Calculated properties

When MnScWO6 (P4_2nm, tetragonal) is calculated with r2SCAN+U (remark: has imaginary modes; without LO-TO splitting), the highest zone-center phonon frequency is 855 cm⁻¹.
We ran r2SCAN+rVV10 on stannous sulfate (SnSO4) (Pnma, orthorhombic) (remark: without LO-TO splitting) and found that its highest zone-center phonon frequency is 1240 cm⁻¹.
We ran r2SCAN meta-GGA on CaZr(SO4)3 (R3c, rhombohedral) (remark: without LO-TO splitting) and found that its highest zone-center phonon frequency is 1355 cm⁻¹.
When LaAuOS (Cmme, orthorhombic) is calculated with r2SCAN meta-GGA (remark: without LO-TO splitting), the highest zone-center phonon frequency is 448 cm⁻¹.
We ran r2SCAN meta-GGA on orthorhombic PtSi (Pnma) (remark: has imaginary modes; without LO-TO splitting) and found that its highest zone-center phonon frequency is 411 cm⁻¹.
We ran r2SCAN+U on TlCrP2O7 (P2_1/c, monoclinic) (remark: without LO-TO splitting) and found that its highest zone-center phonon frequency is 1257 cm⁻¹.
When Ca3GaAs3 (Pnma, orthorhombic) is calculated with r2SCAN meta-GGA (remark: without LO-TO splitting), the highest zone-center phonon frequency is 264 cm⁻¹.
When Dy2Fe2Si2C (C2/m) is calculated with r2SCAN meta-GGA (remark: without LO-TO splitting), the highest zone-center phonon frequency is 833 cm⁻¹.
When CaSnP4O12 (C2/c, monoclinic) is calculated with r2SCAN meta-GGA (remark: has imaginary modes; without LO-TO splitting), the highest zone-center phonon frequency is 1290 cm⁻¹.
We ran r2SCAN+rVV10 on BaAg2SiSe4 (I-42m) (remark: has imaginary modes; without LO-TO splitting) and found that its highest zone-center phonon frequency is 413 cm⁻¹.
We ran r2SCAN meta-GGA on silver hexafluoroantimonate (AgSbF6) (Ia-3, cubic) (remark: has imaginary modes; without LO-TO splitting) and found that its highest zone-center phonon frequency is 638 cm⁻¹.
We ran r2SCAN+rVV10 on AuGe2S2 (C2/m, monoclinic) (remark: without LO-TO splitting) and found that its highest zone-center phonon frequency is 411 cm⁻¹.
When AgSn4(PO4)6 (P-1, triclinic) is calculated with r2SCAN meta-GGA (remark: without LO-TO splitting), the highest zone-center phonon frequency is 1215 cm⁻¹.
When Bi2Sn3Te6 (R-3m, rhombohedral) is calculated with r2SCAN+rVV10 (remark: without LO-TO splitting), the highest zone-center phonon frequency is 140 cm⁻¹.
When SrMnO(BO3) (Pnma, orthorhombic) is calculated with r2SCAN+U (remark: without LO-TO splitting), the highest zone-center phonon frequency is 1306 cm⁻¹.
When SnO (Pca21) is calculated with r2SCAN+rVV10 (remark: without LO-TO splitting), the highest zone-center phonon frequency is 534 cm⁻¹.
When sodium calcium pyrophosphate (Na2CaP2O7) (P-1, triclinic) is calculated with r2SCAN meta-GGA (remark: without LO-TO splitting), the highest zone-center phonon frequency is 1167 cm⁻¹.
When calcium niobium oxynitride (CaNbO2N) (Pmc2_1, orthorhombic) is calculated with r2SCAN meta-GGA (remark: without LO-TO splitting), the highest zone-center phonon frequency is 944 cm⁻¹.
When PdHfF6 (Fm-3m, cubic) is calculated with r2SCAN meta-GGA (remark: has imaginary modes; without LO-TO splitting), the highest zone-center phonon frequency is 665 cm⁻¹.
We ran r2SCAN+rVV10 on LiBaAs (P-6m2, hexagonal) (remark: without LO-TO splitting) and found that its highest zone-center phonon frequency is 360 cm⁻¹.
We ran r2SCAN+rVV10 on ordered Hg0.75Cd0.25S (Pmn2_1, orthorhombic) (remark: without LO-TO splitting) and found that its highest zone-center phonon frequency is 294 cm⁻¹.
We ran r2SCAN+rVV10 on CsAs4O6I (P6/mmm) (remark: without LO-TO splitting) and found that its highest zone-center phonon frequency is 780 cm⁻¹.
We ran r2SCAN meta-GGA on Ti2Ni2Sn (P4_2/mnm, tetragonal) (remark: without LO-TO splitting) and found that its highest zone-center phonon frequency is 281 cm⁻¹.
When Ba2ZrMoO6 (I4/mmm, tetragonal) is calculated with r2SCAN+U (remark: without LO-TO splitting), the highest zone-center phonon frequency is 793 cm⁻¹.